First-principles data

Task: estimate the r²SCAN result for AgIn (space group P6/mmm, hexagonal).
Answer: DOS within ~0.4 eV of EF 0.341 states/eV per atom

Q: What does GGA-PBEsol give for the (110) face of Fe2Ni3Cu (space group P4/mmm, tetragonal) (7.0 Å thick)?
A: The surface formation energy is 2.61 J m⁻².